First-principles data

Calculations on trigonal TiMnTe₄ in P3̄m1 (+3% biaxial strain in the (0001) plane) with LDA (VWN) yield a D(E) averaged from about 0.2 eV below to about 0.2 eV above EF of 0.690 states/eV per atom, a spin polarisation of the electronic states near the Fermi level of -27.00 % and a highest spin magnetic moment among all atomic sites of 2.909 Bohr magnetons.